Computed values

At the ωB97M-V/SMD//B3LYP-D4 level, the third intermediate in the aqueous cleavage of the Si-O bond of Si(OSiH3)2F-OSiH3 (a cluster model of SiO2) by water (helped by F⁻) (3 further explicit waters, etchant at 1 mol/L, associative path; at this point: adduct) shows a Si(central)–O(leaving) Wiberg index of 0.69, an IAO partial charge of the central Si of 1.91 e and an IAO partial charge of the leaving oxygen atom of -1.02 e.

According to r2SCAN meta-GGA, the Al-B pair (Al on Ru's site and interstitial B) in Ru (space group #194) (96-site supercell, 4.51 Å apart, sharing 1 host neighbour, B beside 6 Ru) has a change in total relaxation volume on association of the two defects of -0.3 Å^3, a maximum host-atom displacement of 0.14 angstrom, a QTAIM atomic charge q(Al) of 2.02 e, a d_min(Al-Ru) of 2.58 angstrom, a distance of the aluminum atom from its nominal lattice position of 0.07 angstrom and a QTAIM atomic charge q(B) of -0.02 e.

According to harmonic transition-state theory on RPBE//rev-vdW-DF2, the reaction SiH2I2* → SiH2I* + I* on Si-terminated IrSi(011) (axes b < a < c) precovered with 4.4 PF3 per nm² (1.57 nm² cell) (remark: the reactant is unbound in this method, so this means little) has a log10(k_1/s⁻¹), forward step, T = 200 °C of -16.0, a log10(k_1/s⁻¹), forward step, T = 300 °C of -11.2 and a log10(k_1/s⁻¹), forward step, T = 400 °C of -7.8.

At the G0W0@ωB97X-D3(BJ)//ωB97X-D3(BJ) level, gaseous La(SiMe3)Cl2 (name: dichloro(trimethylsilyl)lanthanum) (remark: not checked against measurements) shows an ionization energy of occupied level 1, counted from the highest, degenerate levels grouped of 7.8 eV, an ionization energy of occupied level 2, counted from the highest, degenerate levels grouped of 11.0 eV, an ionization energy of occupied level 3, counted from the highest, degenerate levels grouped of 11.0 eV, an ionization energy of occupied level 4, counted from the highest, degenerate levels grouped of 11.4 eV, an ionization energy of occupied level 5, counted from the highest, degenerate levels grouped of 11.5 eV and an ionization energy of occupied level 6, counted from the highest, degenerate levels grouped of 11.9 eV.

At the r2SCAN ΔSCF on HSE06 geometries level, an O atom (bonded to 3 Hf at 2.04 to 2.15 Å; 4.3 Å into the amorphous HfO2 from the interface) in a stack of amorphous HfO2/amorphous In3GaZn2O8 heterostructure (remark: atoms' shifts narrowly missed their lab check; one small model of the interface) shows an O 1s binding energy shift relative to the average inside the amorphous HfO2 of 0.10 eV.

At the r2SCAN meta-GGA level, an O atom (bonded to 4 Zn at 1.93 to 2.07 Å) (the higher in coupling of 2 such) in amorphous In-Zn mixed oxide with a molar In-to-Zn ratio of 1:3 (defect-free, quenched sample 5) (remark: such values missed their lab check; a learned potential made the glass) shows a nuclear quadrupole coupling constant C_Q of ¹⁷O of 1.97 MHz and a η (EFG) of 0.86.

At the HSE06 on r2SCAN geometries level, a Zn atom (bonded to 6 O at 1.95 to 2.39 Å) in amorphous Ga-Zn mixed oxide with a molar Ga-to-Zn ratio of 5:1 (defect-free, quenched sample 5) (remark: such values missed their lab check; a learned potential made the glass) shows a ⁶⁷Zn quadrupolar coupling constant C_Q of 13.1 MHz.

At the rev-vdW-DF2 level, the reaction SiCH3* → CH3* + Si* on Mo/Si-terminated tetragonal MoSi2(110) shows a transition-state C–Si bond length for the bond being broken of 2.33 angstrom, a rigid-slab imaginary frequency at the first-order saddle point, given as a positive number of 315 cm-1, a net atomic Bader charges summed over the adsorbate in the transition state of -0.12 e and a change in forward activation energy on including zero-point energy of -0.06 eV.

According to TASK on r2SCAN geometries, Mo-doped MgZnO2 (Pmc2₁), 12.5% Mo_Mg, 2.6×10²¹ cm⁻³ (ordered alloy, periodic array of neutral dopants, at the undoped r2SCAN lattice, site symmetry 1, no spin-orbit coupling) (remark: not checked against measurements; the host is distorted throughout the cell; another form is close in energy, and other methods may prefer it) has a net magnetic moment per dopant of 2 μB, a site-projected magnetic moment of Mo of 1.79 μB and a magnetic moment on the nearest neighbors of Mo of 0.07 μB.

At the transition-state theory on r2SCAN+rVV10 level, a single Cu adatom on Al(111) with Pd in a quarter of its top layer (remark: not checked against measurements; the adatom is metastable, as it's lower once it enters or rearranges the surface; a lower route may have been missed; the adatom is partly embedded, or the surface buckles under it; probably depends on the cell's size; the added element's arrangement is assumed; the prefactor is assumed, and may be tenfold off) shows a rate per path of the adatom exchange mechanism with a surface-layer atom at 25 °C of 2.7e+06 s⁻¹, a rate per path of the adatom exchange mechanism with a surface-layer atom at 100 °C of 4.9e+07 s⁻¹, a rate per path of the adatom exchange mechanism with a surface-layer atom at 250 °C of 1.3e+09 s⁻¹ and a rate per path of the adatom exchange mechanism with a surface-layer atom at 400 °C of 8.1e+09 s⁻¹.

At the BEEF-vdW on rev-vdW-DF2 geometries level, an ordered monolayer of the carboxylic acid C8H8O2 (R-COOH → RCOO* + ½ H2, R = benzyl) on bare Ir(111) (4.49 molecules per nm², 2 per cell) (remark: this kind of calculation missed its lab check; such changes were mostly too negative) shows a WF shift vs. uncoated substrate of -1.76 eV.

According to PBEsol ΔSCF on r2SCAN+rVV10 geometries, an N atom (bonded to 2 C and Hf; one of 3 alike) of intact adsorbed Hf(NMe2)4 on amino-functionalized (001) facet of monoclinic-phase HfO2, carrying 3.8 NH2 bridges and 3.8 OH bridges per nm² (coverage 0.95 per nm²) (remark: its lab check passed, but had no case like this; the surface is metastable, as it has a lower form; at best metastable, as a reacted form is lower) has an E_B(N 1s) (adsorbate-free surface E_vac = 0, calibrated to one experimental line) of 402.07 eV.

At the rev-vdW-DF2 level, the splitting of CH2NC* into CH2* and CN* on the Mo5Si3(110) surface with silicon as the outermost layer shows a transition-state N–C bond length for the bond being broken of 2.04 angstrom, a rigid-slab imaginary frequency at the first-order saddle point, given as a positive number of 309 cm-1, a net atomic Bader charges summed over the adsorbate in the transition state of -1.32 e and a change in forward activation energy on including zero-point energy of -0.06 eV.

According to TASK, an Cl-decorated O vacancy near the Al2O3 interface on the As-terminated In0.5Ga0.5As(001) surface (1.0 Å into the amorphous Al2O3 from interface 1, the upper As-terminated (001) face of In0.5Ga0.5As against Al2O3) (remark: one site in one model; the defect moves or rebonds away from this site; includes a wider rearrangement of the stack; the same calculation in HSE06 missed its lab check) has a (+1/-1) charge transition level above the VBM of In0.5Ga0.5As of 0.68 eV.

According to DD-PBE0 on HSE06 geometries, an oxygen-site vacancy paired with a titanium atom occupying a magnesium lattice site (VO–TiMg) in MgO (charge 0, spin 1, about C4v symmetry, nucleus: Mg with 6 O at 2.09 to 2.11 Å, 3.07 Å from the atom with the most spin, mean of 4 alike) has a ²⁵Mg nuclear quadrupole coupling constant of -0.38 MHz and a site spin magnetisation (Voronoi-cell integration) of 0.003 electrons.

At the all-electron r2SCAN ΔSCF on r2SCAN+rVV10 geometries level, a Cl atom (bonded to P; one of 3 alike) of gaseous phosphoryl chloride (POCl3) (isolated molecule) shows a chemical shift ΔE_b of the chlorine 2p3/2 binding energy relative to chlorine bonded to hydrogen in HCl vapour of -0.16 eV.

At the HSE06 hybrid DFT level, a germanium-site vacancy paired with an arsenic atom occupying a germanium lattice site (VGe–AsGe) in rutile GeO2 (charge -2, spin 1/2, about C1 symmetry, nucleus: Ge with 6 O at 1.87 to 1.92 Å, 1.92 Å from the atom with the most spin) (remark: the isotropic part lacks core polarization) shows a principal HFCC A(⁷³Ge), smallest in magnitude of 10.7 MHz, a ⁷³Ge A-tensor principal component (second largest in magnitude) of 10.9 MHz and a principal ⁷³Ge HFCC of greatest magnitude of 11.6 MHz.

According to r2SCAN on HSE06 geometries, the lithium interstitial paired with a calcium atom occupying a gallium lattice site (Li_i–Ca_Ga) in GaN (charge +1, spin 1/2, about Cs symmetry, nucleus: Ga with 4 N at 1.91 to 2.00 Å, 2.0 Å from the atom with the most spin) (remark: the isotropic part lacks core polarization; in a test radical the isotropic part was over 25% off the all-electron value) has an isotropic hyperfine parameter a(⁶⁹Ga) of -68.2 MHz and a dipolar hyperfine coupling T(⁶⁹Ga) (A∥ = A_iso + 2T) of -2.58 MHz.

At the HSE06 hybrid DFT level, a tungsten atom occupying a gallium lattice site (WGa) in beta-Ga2O3 (space group #12) (charge 0, spin 3/2, on the Ga site with 6 O at a mean 2.00 Å, about Cs symmetry, nucleus: Ga with 6 O at 1.93 to 2.09 Å, 3.13 Å from the atom with the most spin, mean of 2 alike) (remark: the isotropic part lacks core polarization) shows an isotropic hyperfine parameter a(⁶⁹Ga) of 53.5 MHz and a dipolar hyperfine coupling T(⁶⁹Ga) (A∥ = A_iso + 2T) of 0.79 MHz.

According to transition-state theory on RPBE//r2SCAN+rVV10, the reaction CoCp(CO)2 → Co(C5H5)(CO)* + CO (neutral ligand's displacement) on α-cristobalite SiO2(101) with 4.9 single silanols per nm² (1.63 nm² cell) (remark: not checked against measurements; the products lie above the transition state) has a log10 r (r in s⁻¹ per free site), from the gas phase at 1 Torr and 100 °C of -28.6, a log10 r (r in s⁻¹ per free site), from the gas phase at 1 Torr and 200 °C of -22.4, a log10 r (r in s⁻¹ per free site), from the gas phase at 1 Torr and 300 °C of -18.3 and a log10 r (r in s⁻¹ per free site), from the gas phase at 1 Torr and 400 °C of -15.4.

At the ωB97M-V//ωB97X-D3(BJ) level, the gas-phase proton-transfer reaction W(CH3)6 + CH3OH → W(CH3O)(CH3)5 + CH4 shows an Eckart tunneling correction factor for the highest transition state at 100 °C of 3.2, an Eckart tunneling correction factor for the highest transition state at 200 °C of 2, an Eckart tunneling correction factor for the highest transition state at 300 °C of 1.6 and an Eckart tunneling correction factor for the highest transition state at 400 °C of 1.4.

At the harmonic transition-state theory on r2SCAN+rVV10//rev-vdW-DF2 level, the reaction Al(dmap)Cl* → AlCl* + dmap* on Al-terminated NiAl(100) (dmap: 1-dimethylamino-2-propoxide) (remark: the same calculation in rev-vdW-DF2 missed its lab check on barriers; DFT didn't follow the whole path) shows a log10(k_1/s⁻¹), forward step, T = 200 °C of 3.4, a log10(k_1/s⁻¹), forward step, T = 300 °C of 5.1, a log10(k_1/s⁻¹), forward step, T = 400 °C of 6.3 and a base-10 logarithm of the per-site reverse rate constant in s⁻¹ at 300 °C and unit coverages of 3.4.

According to r2SCAN-D4/SMD//B3LYP-D4, the cleavage of the Si-N bond in Si(OH)3-NHSiH3 (a Si3N4 model cluster) by aqueous F⁻ (2 further explicit waters, etchant at 1 mol/L, an alternative to the lowest path found, associative path) (remark: this method missed its lab check; ωB97M-V's Si-N barriers are far below those from measured etch rates) has a Gibbs free energy barrier at 25 °C (largest rise from the reactants or any preceding minimum) of 50.5 kJ/mol.

According to rev-vdW-DF2, a bilayer of PtSSe (S-Pt-Se from the bottom) in AbC CbA stacking (sites lettered from the bottom, anions in capitals) (remark: not checked against measurements; sensitive to the choice of valence shells) has a stacking energy ΔE_stack relative to the AbC AcB registry of 112.87 meV per unit cell and an interlayer distance between facing atomic planes of 3.686 angstrom.

According to HSE06 on r2SCAN+rVV10 geometries, wurtzite-structure AlN containing 8.33 at.% zinc and 8.33 at.% hafnium relative to total cations ((0001) film at -1% biaxial strain, one quasi-random Al40Zn4Hf4N48 cell, uniform polarization reversal through the layered hexagonal structure) has a calculated band gap (at the transition state) of 3.26 eV.

According to r2SCAN ΔSCF, an O atom (neighbours Zn at 1.94 Å (which has 4 O), Zn at 1.98 Å (5 O), In at 2.11 Å (5 O), In at 2.21 Å (6 O)) in amorphous In-Zn mixed oxide with a molar In-to-Zn ratio of 1:1 (defect-free, quenched sample 6) (remark: not checked against measurements; a learned potential made the glass) has an O 1s XPS binding energy shift vs. the mean over O atoms in the defect-free film of 0.24 eV.

At the rev-vdW-DF2 level, the band of the rock of NH2 bonded to two Mo (mixed with the twist of NH2 bonded to two Mo; the lower in wavenumber of 2 such; one mode per cell) at the reacting site after the step NH3 → NH2* + H* (NH3 dissociates at a bond to H) on Mo(110)-(2×1)-O with O in threefold hollows at half-monolayer coverage (1.1 nm² cell) (remark: not checked against measurements; the product may have lower forms) shows an IR intensity per cell with the field normal to the surface of 0.1 km/mol.

According to r2SCAN meta-GGA, an O atom (bonded to 3 Ga and 1 Zn; 2.50 Å from the defect) at an O vacancy holding one H (charge -1; as H on metal; the missing O was bonded to 2 Ga; nearest metals Ga at 1.9 Å, Ga at 2.3 Å, Zn at 2.6 Å, Ga at 2.9 Å and Zn at 3.0 Å) in amorphous In-Ga-Zn oxide (In:Ga:Zn = 1:4:1) (remark: such values missed their lab check; a learned potential made the glass; metals trap two of the electrons, and in HSE06 such forms are almost never as stable as charge +1) has a nuclear quadrupole coupling constant C_Q of ¹⁷O of 1.98 MHz and a η (EFG) of 0.69.

At the PBEsol ΔSCF on r2SCAN geometries level, a Ti atom (bonded to 4 O at 1.82 to 2.06 Å and 1 N at 1.95 Å; bonded to the added O; 1.9 Å into the amorphous Ta2O5 from the electrode's outer plane) at interstitial O (1.8 Å into the amorphous Ta2O5 from the electrode's outer plane) in a stack of TiN(001)/a-Ta2O5/TiN(001) stack with 5.2 extra O atoms per nm² (remark: atoms' shifts narrowly missed their lab check; one small model of the interface; includes a wider rearrangement of the stack; atoms move off their sites; a final state screened by an electron from the metal, up to 1 eV under the poorly screened one) shows a Ti 2p3/2 CEBE (zero at E_F, scale calibrated to one measured line) of 456.78 eV, a Ti 2p core-level shift (CLS) referenced to the mean binding energy within the electrode in the absence of the defect of 1.28 eV, an initial-state component of the Ti 2p binding-energy shift, referenced to the average peak position inside the electrode in the defect-free structure of 0.78 eV and a final-state (FS) part of the titanium 2p photoemission shift from the average line inside the electrode before the defect is introduced of 0.50 eV.

According to r2SCAN meta-GGA, an O atom (bonded to 2 In and 1 Zn; to 2 In and 2 Zn without the defect; 2.82 Å from the defect) at an O vacancy (charge +2; the missing O was bonded to 1 In and 2 Zn; nearest metals In at 2.2 Å, Zn at 2.7 Å, Zn at 2.8 Å, Zn at 2.8 Å and Zn at 3.0 Å) in a-InGaZnO (In:Ga:Zn = 5:1:6) (remark: such values missed their lab check; a learned potential made the glass; includes a lasting rearrangement of the glass; the sign means little, as η is near 1) has a nuclear quadrupole coupling constant C_Q of ¹⁷O of -4.27 MHz and a η (EFG) of 0.95.

According to r2SCAN meta-GGA, an O atom (bonded to 1 In, 1 Ga and 1 Zn; 2.76 Å from the defect) at an O vacancy holding one H (charge -1; as H on metal; the missing O was bonded to 1 In, 1 Ga and 1 Zn; nearest metals Zn at 1.5 Å, Ga at 1.8 Å, In at 2.0 Å, Ga at 2.7 Å and Zn at 3.5 Å) in a-InGaZnO (In:Ga:Zn = 2:1:1) (remark: such values missed their lab check; a learned potential made the glass; the structure isn't a minimum in HSE06; it may ionize in a larger cell; metals trap two of the electrons, and in HSE06 such forms are almost never as stable as charge +1) has a nuclear quadrupole coupling constant C_Q of ¹⁷O of 3.91 MHz and a η (EFG) of 0.52.

At the r2SCAN+rVV10 level, anatase TiO2 with 3 V for Ti and 1 Li for Ti in 16 formula units (lowest arrangement found, stress-free) (remark: this method missed its lab check; these methods wrongly put other TiO2 phases below rutile) shows an energy relative to rutile of -2.9 meV per formula unit.